[PBEsol ΔSCF on r2SCAN+rVV10 geometries] pristine molybdenum (110) substrate, surface Mo atom (bonded to 10 Mo, and to 2 Cl and Mo of the adsorbate; 0.3 Å above the adsorbate-free surface's top heavy atom; one of 2 alike) beside reacted MoCl5 (split into ClMo (on Mo) and 4 × Cl (on Mo)), coverage 0.89 × 10¹⁴ cm⁻² (remark: its lab check passed, but had no case like this; other products may be lower): Fermi-referenced Mo 3d5/2 XPS binding energy calibrated to a single measured peak = 227.87 eV, molybdenum 3d5/2 core-electron binding energy shift (ΔCEBE) from the same level in the substrate = -0.02 eV